{"compound": "CH3CHC adsorbed on Ru(10-11)", "method": "RPBE//rev-vdW-DF2", "remark": "the same calculation in rev-vdW-DF2 missed its lab check", "reaction energy of formation from gaseous CH₄ and gaseous H₂ [eV]": 2.70}
{"compound": "Ta(NH₃)Cl₃(ads) on nitrogen-terminated ε-TaN(101̄1)", "method": "RPBE//rev-vdW-DF2", "remark": "the same calculation in rev-vdW-DF2 missed its lab check", "formation energy ΔEf with respect to solid tantalum and gaseous HCl, NH₃ and H₂ [eV]": -4.92}
{"compound": "N on O's site in amorphous In-Ga oxide (In:Ga = 1:2)", "system": "at an O site originally bonded to Ga at 1.86 Å, Ga at 1.87 Å, Ga at 2.06 Å, Fermi level at the conduction band minimum, against ½N2 and ½O2", "method": "HISS", "remark": "a learned potential made the glass; not checked against measurements, and a related check on crystals missed; one site in one model", "defect formation energy, q = +1 [eV]": 6.53, "defect formation energy, q = -1 [eV]": 3.56}
{"compound": "nitrogen substituting for oxygen in amorphous indium gallium zinc oxide (In:Ga:Zn = 2:2:1)", "system": "O site with bonds to Ga (1.83, 1.87 Å) and In (2.19 Å) before defect formation, εF at the CBM, μ = ½E(N₂) and ½E(O₂)", "method": "HISS", "remark": "a learned potential made the glass; not checked against measurements, and a related check on crystals missed; a single hole may be bound too weakly; one site in one model", "defect formation energy, q = 0 [eV]": 5.18}
{"compound": "N_O in low-density a-InGaZnO₄ (4.75 g/cm³)", "system": "O site originally coordinated by Ga (1.83 Å), Zn (2.00 Å) and In (2.06 Å), EF at the CBM, referenced to ½N₂ and ½O₂", "method": "DFT-r2SCAN", "remark": "a learned potential made the glass; not checked against measurements, and a related check on crystals missed; a single hole may be bound too weakly; one site in one model", "defect formation energy, q = 0 [eV]": 4.32}
{"compound": "Rh(C₂H₄)₂ on the (111) surface of rhodium", "method": "RPBE//rev-vdW-DF2", "remark": "the same calculation in rev-vdW-DF2 missed its lab check", "energy of formation from Rh(s), CH₄(g) and H₂(g) [eV]": 4.81}
{"compound": "CHCHCO on the (111) surface of nickel", "method": "RPBE//rev-vdW-DF2", "remark": "the same calculation in rev-vdW-DF2 missed its lab check", "formation energy referenced to gas-phase CH₄, H₂O and H₂ [eV]": 5.07}
{"compound": "Cl_i defect in amorphous In-Ga oxide, cation ratio In:Ga = 3:1", "system": "at a site where it relaxes in charge state -1 to a chloride ion with Cl–In bond lengths of 2.43, 2.67 and 2.69 Å, Fermi level at the CBM, relative to ½Cl₂", "method": "DD-PBE0", "remark": "a learned potential made the glass; not checked against measurements; one site in one model; includes a lasting rearrangement of the glass", "defect formation energy, q = -1 [eV]": -0.08}
{"compound": "(CH₃)₃CNH adsorbed on the Si-terminated (112) surface of tetragonal MoSi₂", "method": "RPBE//rev-vdW-DF2", "remark": "the same calculation in rev-vdW-DF2 missed its lab check", "formation energy referenced to gas-phase CH₄, NH₃ and H₂ [eV]": 2.85}
{"compound": "CHOH on Mo(110) in the presence of preadsorbed Cp (2.3 × 10¹⁴ cm⁻²)", "system": "supercell area of 1.75 nm²", "method": "optB88-vdW//rev-vdW-DF2", "remark": "the same calculation in rev-vdW-DF2 missed its lab check on clean surfaces", "formation energy referenced to gas-phase CH₄, H₂O and H₂ [eV]": 0.95}
{"compound": "fluorine substituting for oxygen in amorphous indium zinc oxide with In:Zn = 5:1", "system": "oxygen position formerly bound to four indium atoms at 2.08, 2.17, 2.28 and 2.29 Å, Fermi level at the bottom of the conduction band, relative to half a molecule each of F₂ and O₂", "method": "DFT-r2SCAN", "remark": "a learned potential made the glass; not checked against measurements; one site in one model", "defect formation energy, q = +1 [eV]": -1.71}
{"compound": "CH₃C(N)NH₂ on the (0001) surface of cobalt", "method": "r²SCAN+rVV10//rev-vdW-DF2", "remark": "the same calculation in rev-vdW-DF2 missed its lab check", "formation energy referenced to gas-phase CH₄, NH₃ and H₂ [eV]": 1.49}
{"compound": "oxygen interstitial defect in amorphous In-Ga-Zn oxide of metal composition In:Ga:Zn = 1:1:4", "system": "at a site where it rests at charge 0 as a peroxide ion, with O bonded to Zn at 2.00 Å, In at 2.23 Å, and O bonded to Zn at 1.97 Å, Zn at 1.98 Å, Fermi level at the conduction band minimum, against ½O2", "method": "HSE06 (relaxed in HSE06)", "remark": "a learned potential made the glass; not checked against measurements, and a related check on crystals missed; one site in one model; includes a lasting rearrangement of the glass; a lower form of another sort isn't counted", "defect formation energy, q = -1 [eV]": 0.03}
{"compound": "molecule of O₂ occupying an interstice of the amorphous In₂O₃ network", "system": "void-adjacent site average, EF = E_CBM, vs. O₂(g)", "method": "HSE06 (relaxed in HSE06)", "remark": "a learned potential made the glass; not checked against measurements, and a related check on crystals missed; without dispersion", "defect formation energy, q = 0 [eV]": 1.20, "defect formation energy, q = -1 [eV]": 0.81, "defect formation energy, q = -2 [eV]": 0.67}
{"compound": "CH₂N(CH₂)NH₂ on the (111) surface of iridium", "method": "optB88-vdW//rev-vdW-DF2", "remark": "the same calculation in rev-vdW-DF2 missed its lab check", "formation energy referenced to gas-phase CH₄, NH₃ and H₂ [eV]": 1.94}
{"compound": "AlBrCl₃ on Al/Sc-terminated Al₃Sc(111)", "method": "rev-vdW-DF2", "remark": "this method missed its lab check", "formation energy ΔEf with respect to solid aluminum and gaseous HBr, HCl and H₂ [eV]": -5.98}
{"compound": "O vacancy filled by one H in amorphous In-Ga-Zn oxide, In:Ga:Zn atomic ratio 2:1:1", "system": "mean over 3 sites with 1 In + 1 Ga + 1 Zn around the site, Fermi level at the conduction band minimum, against ½O2 and ½H2", "method": "DFT-HSE06", "remark": "a learned potential made the glass; not checked against measurements", "defect formation energy, q = +1 [eV]": 2.85}
{"compound": "PH on Si-terminated CoSi₂(111)", "method": "r²SCAN+rVV10//rev-vdW-DF2", "remark": "the same calculation in rev-vdW-DF2 missed its lab check", "reaction energy of formation from gaseous PH₃ and gaseous H₂ [eV]": -1.02}
{"compound": "adsorbed CH₃N on Ni–Si-terminated NiSi(010) (lattice constants ordered b < a < c)", "method": "r²SCAN+rVV10//rev-vdW-DF2", "remark": "the same calculation in rev-vdW-DF2 missed its lab check", "formation energy referenced to gas-phase CH₄, NH₃ and H₂ [eV]": 0.00}
{"compound": "an O vacancy near the interface of amorphous Al2O3 on amorphous InGa3Zn2O8", "system": "2.8 Å into the amorphous InGa3Zn2O8 from interface 2, at a site bonded to 3 Ga + 1 Zn, Fermi level at the VBM of amorphous InGa3Zn2O8, against O2 molecules", "method": "DFT-r2SCAN", "remark": "one site in one model; a lower structure may be missing; not checked against measurements", "formation energy (q = +2) [eV]": -0.19}
{"compound": "Al(C₂H₅)(acac)* on Al–Ni-terminated NiAl(110)", "system": "acac: acetylacetonate", "method": "rev-vdW-DF2", "remark": "this method missed its lab check", "formation energy ΔEf with respect to solid aluminum and gaseous CH₄, H₂O and H₂ [eV]": 3.59}
{"compound": "one added water molecule (whole or as two hydroxyls) in amorphous In-Ga oxide (In:Ga = 2:1)", "system": "at a site beside a void where it rests at charge 0 as two hydroxyls, with O bonded to Ga at 1.88 Å, Ga at 1.98 Å, and O bonded to In at 2.14 Å, In at 2.20 Å, Fermi level at the conduction band minimum, against water vapour", "method": "DD-PBE0", "remark": "a learned potential made the glass; not checked against measurements, and a related check on crystals missed; without dispersion; one site in one model", "defect formation energy, q = 0 [eV]": -1.34}
{"compound": "cyclo[C(CCH)CCHCHCH] adsorbed on Al/Ir-terminated IrAl(110)", "method": "r²SCAN+rVV10//rev-vdW-DF2", "remark": "the same calculation in rev-vdW-DF2 missed its lab check", "reaction energy of formation from gaseous CH₄ and gaseous H₂ [eV]": 9.13}
{"compound": "O-O dimer formed by self-trapped holes (peroxide, defect charge +2) in an amorphous oxide with cation ratio In:Ga:Zn = 10:1:1", "system": "on atoms within a few Å of an O site at the top of the valence band, originally bonded to Zn at 2.08 Å, In at 2.10 Å, In at 2.11 Å, In at 2.21 Å, Fermi level at the conduction band minimum, against the perfect film", "method": "HSE06 (relaxed in HSE06)", "remark": "a learned potential made the glass; not checked against measurements, and a related check on crystals missed; one site in one model", "defect formation energy, q = +2 [eV]": 2.68}